First-principles data

## cubic AlIn3Sb4 (P-43m)
DFT-PBE results
ρ: 5.114 g/cm3
mean NN distance: 2.779 Å
a-axis length: 6.533 Å
Al–neighbour distance averaged over the 4 closest atoms: 2.729 Å
In–neighbour distance averaged over the 4 closest atoms: 2.864 Å

## orthorhombic CsK3Pd2Cl8 (Fmmm)
PET-OMAD-S (machine-learned potential) results
Hill shear modulus: 7.40 GPa
VRH Young's modulus: 18.59 GPa
maximum zone-centre phonon frequency ω_max of the modelled cell: 331.0 1/cm
alloy formation enthalpy from the P4/mmm parent compounds Cs2PdCl4 and K2PdCl4: 5.645 meV per atom
Poisson's ratio (Hill): 0.255
isotropic aggregate V_P: 2.785 km/s

## BaAl2Te4 (I422), (100) surface, 16.9 Å film
PBE+D4 results
E_vac − E_CBM: 3.7 eV

## tetragonal Nb4CoP (P4/mcc), neutral Nb vacancy (V_Nb), 24-atom supercell
DFT-PBEsol results
D(E) averaged from about 0.4 eV below to about 0.4 eV above E_F: 0.916 states/eV per atom